Simulation summary

We ran r²SCAN on rhombohedral In₄AlP₄Sb (R3m) (-0.5% uniaxial strain parallel to [0001]) and found that its volume is 26 Å³/atom.

When tetragonal Co₄Ga₃Sn (P4/mmm) is calculated with PET-OMAD-S (machine-learned potential), the volume is 12 Å³/atom.

We ran SevenNet-l3i5 (machine-learned potential) on hexagonal Cu₆AlSn (P6̄m2) and found that its volume is 13 Å³/atom.

We ran r²SCAN on monoclinic YAgSSe (P2₁) (at 2 gigapascals) and found that its volume is 23 Å³/atom.